Computed values

According to MACE-MPA-0 (machine-learned potential), Sc2SbO2 (space group #139) has a formation energy of -2.7 eV per atom.

At the MS1 level, PbGeP2 (space group #122) shows a formation energy of 0.2 eV per atom.

According to DFT (r2SCAN), the sodium lithium calcium chloride NaLiCa2Cl6 (space group #146) has a formation energy of -2.5 eV per atom.

At the PET-OMat-S (machine-learned potential) level, the tin copper silver sulfide Sn3Cu2AgS8 (space group #166) shows a formation energy of -0.3 eV per atom.

At the MS1 level, intermetallic MnFe4Pt4Ni (space group #99) (remark: doubtful: it includes the strain energy of another functional's geometry) shows a formation energy of -0.3 eV per atom.

According to r2SCAN+rVV10, V3C (space group Cmcm) (remark: doubtful: it includes the strain energy of another functional's geometry) has a formation energy of -0.4 eV per atom.

According to r2SCAN+SOC, CsCl-type MgLa (remark: doubtful: it includes the strain energy of another functional's geometry) has a formation energy of -0.1 eV per atom. As measured, it has a formation enthalpy of -5.7 kcal/mol, or -0.124 eV/atom (298 K).

At the TPSS level, Ba2LaSbO6 (space group #123) (remark: doubtful: it includes the strain energy of another functional's geometry) shows a formation energy of -2.4 eV per atom.

According to AM05, intermetallic Ta4OsFe3 (space group #123) (remark: doubtful: it includes the strain energy of another functional's geometry) has a formation energy of -0.2 eV per atom.

According to vdW-DF-cx, Sb4GaN4As (space group #119) (remark: doubtful: it includes the strain energy of another functional's geometry) has a formation energy of 0.4 eV per atom.

According to hybrid DFT (HSE06), intermetallic TiTa3 (space group #225) has a formation energy of 0.1 eV per atom.

At the OFR2 level, CaFeN3 (space group Cmcm) (remark: doubtful: it includes the strain energy of another functional's geometry) shows a formation energy of -0.5 eV per atom.

At the r2SCAN+rVV10 level, intermetallic Sc4RhCo2Zn (space group #166) (remark: doubtful: it includes the strain energy of another functional's geometry) shows a formation energy of -0.5 eV per atom.

According to SCAN+rVV10, ScAu3O6 (space group P-1) has a formation energy of -1.2 eV per atom.

At the DFT (r2SCAN) level, HfCuGeSi (space group P4/nmm) shows a formation energy of -0.4 eV per atom.

According to DFT (r2SCAN), Cr2Mn3Al (space group P4/mmm) has a formation energy of 0.1 eV per atom.

At the SevenNet-0 (machine-learned potential) level, intermetallic U2Fe3Al (space group #194) (remark: doubtful: it relaxed to a cell whose proportions differ from the given one's by over 8%) shows a formation energy of -0.3 eV per atom.

At the DFT (r2SCAN) level, Hf4WC2N3 (space group #107) shows a formation energy of -1.4 eV per atom.

According to DFT (r2SCAN), intermetallic InAg6Al (space group #123) has a formation energy of 0.0 eV per atom.

According to SevenNet-l3i5 (machine-learned potential), Sr3IrC3P2N (space group Pm) has a formation energy of -0.4 eV per atom.

At the r2SCAN+rVV10 level, C14H4Te12 (space group #2) (remark: doubtful: it includes the strain energy of another functional's geometry) shows a formation energy of 0.6 eV per atom.

At the vdW-DF-cx level, Ag5Sn2 (space group P-1) (remark: doubtful: it includes the strain energy of another functional's geometry) shows a formation energy of 0.0 eV per atom.

At the DFT (PBEsol) level, the calcium lead sulfide CaPb2S3 (space group #139) shows a formation energy of -1.1 eV per atom.

At the DFT (PBEsol) level, Ge4SnSe2Te3 (space group #166) shows a formation energy of -0.2 eV per atom.